Task: estimate the SOGGA result for the (10-10) surface of LaScNi₂Ga₂ [No. 164] (7.4 Å film) (remark: doubtful: the cells may differ in a second way, such as a distortion that only some of them made, so their differences needn't come from the stated change).
Answer: average DOS within approximately ±0.2 eV of the Fermi level 0.645 states/eV per atom

Task: estimate the PBEsol result for Pb replacing Sn in YRh₂Sn [No. 123] (1 in 8).
Answer: substitution energy 0.87 eV

Task: estimate the r²SCAN+SOC result for ZrOsAs [No. 189].
Answer: average DOS within approximately ±0.2 eV of the Fermi level 0.551 states/eV per atom

Q: What does PBEsol give for CuGePS [R3m]?
A: The compression modulus is 88 GPa.

Q: What does PBEsol give for Ca4Zn3Sn [R-3m]?
A: The elastic constant C33 is 83.87 GPa, the elastic constant C44 is 20.14 GPa, the Poisson's ratio (Voigt–Reuss–Hill average) is 0.272, the polycrystalline longitudinal elastic wave velocity vl is 4.055 km/s, the isotropic aggregate VS is 2.270 km/s and the Debye temperature ΘD from the average sound velocity is 258.8 K.

Task: estimate the PBEsol+DMFT result for Y₂MnS₄ [No. 227].
Answer: theoretical band gap 1.78 eV

Q: What does r2SCAN give for a neutral Mn vacancy in MnIn₂SnO₆ [No. 146] (40-atom cell, from the pure elements)?
A: The defect formation energy is 4.17 eV.

Task: estimate the PBEsol result for TiV₃O₈ [No. 71].
Answer: average DOS within approximately ±0.4 eV of the Fermi level 0.497 states/eV per atom, spin polarization around the Fermi energy 76.03 %, maximum site-projected spin moment 0.995 Bohr magnetons and alloy formation enthalpy from the P42/mnm parent compounds VO₂ and TiO₂ 17.99 meV per atom

Task: estimate the evGW0@r²SCAN result for SrB₂C₂ [No. 140].
Answer: theoretical band gap 0.92 eV

Task: estimate the PBEsol result for Hf₃MoRu₂ [No. 123].
Answer: compression modulus 199 GPa

Task: estimate the DD-r²SCANH+SOC result for SnGe₃S₂Te₂ [No. 6].
Answer: theoretical largest Eg near the Fermi energy 0.640 eV and theoretical E_LUMO − E_HOMO 0.640 eV

Q: What does HSE12+SOC give for CsPdO6I [P312]?
A: The theoretical band gap is 3.85 eV.

Task: estimate the HSE06 result for O replacing N (site 2 of 5) in YSc₇N₈ [No. 123] (6.25% O) (remark: doubtful).
Answer: theoretical largest Eg near the Fermi energy 0.731 eV

Task: estimate the revTPSS result for orthorhombic Bi2Se3 [Pnma] (remark: doubtful: it includes the strain energy of another functional's geometry).
Answer: formation energy from the elements -0.41 eV per atom
In the lab, Bi2Se3 (R-3m) shows a formation enthalpy of -139.95 kJ/mol.

Task: estimate the SOGGA result for Mn₂CoGa [No. 216].
Answer: average DOS within approximately ±0.4 eV of the Fermi level 1.057 states/eV per atom, spin polarization around the Fermi energy -26.07 % and maximum site-projected spin moment 3.134 Bohr magnetons

Q: What does PBEsol give for Pd replacing Ta (site 1 of 2) in SrTa₄O₁₁ [No. 182] (1 in 8)?
A: The total spin magnetic moment of the cell is 1 Bohr magnetons and the maximum site-projected spin moment is 0.256 Bohr magnetons.

Q: What does MACE-MPA-0 (machine-learned potential) give for a neutral Ta self-interstitial in TaZrS₄ [No. 10] (24-atom cell, from the pure elements) (remark: doubtful: it includes the strain energy of another functional's geometry)?
A: The defect formation energy is -0.51 eV.

Q: What does HSE06 give for the (100) surface of ScAgSe₂ [No. 19] (9.9 Å film)?
A: The surface formation energy is 0.51 J/m².

Q: What does r2SCAN give for Ba replacing K in CsKCdPb [No. 40] (25% Ba)?
A: The a is 6.715 Å, the lattice constant b is 8.931 Å, the lattice parameter c is 11.55 Å, the mean dopant–neighbour distance over the 15 closest atoms is 4.234 Å and the atomic volume change ΔΩ/Ω0 is -1.229 %.

Q: What does vdW-DF3-opt1 give for the (010) surface of VCr₅ [No. 65] (18.0 Å film) (remark: doubtful: it includes the strain energy of another functional's geometry)?
A: The surface formation energy is 3.62 J/m².

Q: What does TM give for Si substituting for In (site 7 of 7) in In7P2As4Sb [Cm] (1 in 21) (remark: doubtful: it includes the strain energy of another functional's geometry)?
A: The substitution energy is 1.05 eV.

Task: estimate the r2SCAN result for AlB2-type NbB₂ [No. 191].
Answer: average DOS within approximately ±0.4 eV of the Fermi level 0.316 states/eV per atom

Q: What does r2SCAN give for Nb replacing Ta in Ta₂Mn₃Ge [No. 166] (1 in 8)?
A: The a is 4.914 Å, the lattice parameter c is 12.00 Å, the mean dopant–neighbour distance over the 16 closest atoms is 2.914 Å and the atomic volume change ΔΩ/Ω0 is 0.246 %.

Task: estimate the HSE06 result for Te replacing Cl in a sheet of RuTlOCl₄ (1 in 16) (remark: doubtful: it includes the strain energy of another functional's geometry).
Answer: substitution energy 0.36 eV

Q: What does HSE06+D3(BJ) give for Cu₂Te [No. 63]?
A: The theoretical band gap is 0.00 eV.
When Cu2Te (phase not stated) is measured, the optical gap is 1.04 eV (optical).

Task: estimate the rVV10 result for Tl3Al3Se4Te2 [Cm].
Answer: cell volume per atom 31.1 A^3/atom

Q: What does r2SCAN give for neutral Cu at an interstitial site in BaSnF₆ [No. 225] (32-atom cell)?
A: The greatest distance moved by any host atom is 0.007 Å.

Q: What does PET-MAD-S 1.6 (machine-learned potential) give for a neutral Zn vacancy (site 4 of 4) in ordered ZnS₀.₂₅Te₀.₇₅ [No. 160] (32-atom cell, from the pure elements)?
A: The defect formation energy is 2.56 eV.

Task: estimate the HSE06 result for a neutral Ca vacancy in CaCr₂HfO₆ [No. 146] (40-atom cell, from the pure elements) (remark: doubtful: it includes the strain energy of another functional's geometry).
Answer: defect formation energy 9.03 eV

Task: estimate the mBEEF result for the (11-20) surface of Li₄SrAs₂ [No. 166] (6.6 Å film) (remark: doubtful: it includes the strain energy of another functional's geometry).
Answer: surface formation energy 0.86 J/m²

Task: estimate the r²SCAN+SOC result for neutral antisite Pd on the Mg sublattice (site 4 of 4) in Mg₃Pd [No. 185] (24-atom cell, Pd-rich) (remark: doubtful: it includes the strain energy of another functional's geometry).
Answer: defect formation energy -1.08 eV

Q: What does HSE06 give for Li2BaCaP2 [P-3m1]?
A: The formation energy from the elements is -1.09 eV per atom.